dissociation of adsorbed CH3CH(CH3)O into CH3CHCH3* and O* on Al-terminated Al3Ti(110) by RPBE//rev-vdW-DF2 (remark: the barrier may be too low, as DFT didn't follow the whole path) => activation barrier from the adsorbed reactant 0.93 eV
reaction Cu(acac)2* → Cu(CH3C(O)CHC(CH2)O)(acac)* + H* on Al-terminated θ-CuAl2(001) precovered with 21.9 Cu per nm², 1.83 nm² cell, acac: acetylacetonate by rev-vdW-DF2 (remark: this method missed its lab check on clean surfaces' barriers; the surface itself rearranges; the layer rearranges into a lower form than its reference; an adsorbed state may be short-lived; it may split as it lands; counts from the reactant's rearranged layer; the top may be too high, as its layer is in a higher form than the reactant's; the layer is metastable) => activation barrier from the adsorbed reactant 0.96 eV